First-principles data

We ran a mean-field microkinetic model on r2SCAN+rVV10//rev-vdW-DF2 (worse than guessing on published processes) on Mo-on-Mo(110) thermal ALD (precursor: Mo(C3H5)(C5H5)(CO)2, first co-reactant: CH₃CH₂I, second co-reactant: H₂) (doses: 10 Pa for 2 s then 100 Pa for 10 s then 100 Pa for 10 s, with 5 s purges) (remark: this model missed its lab check; the precursor already loosens a ligand as it lands; the model has no sink for the precursor's carbon, so any that stays limits growth; no growth of Mo, with solid MoC favoured; that may be false, as this functional puts deposition too far uphill) and found that its net number of Mo atoms deposited per unit area per cycle at 200 °C is 0.00 atoms/nm² and its net number of Mo atoms deposited per unit area per cycle at 300 °C is 0.00 atoms/nm².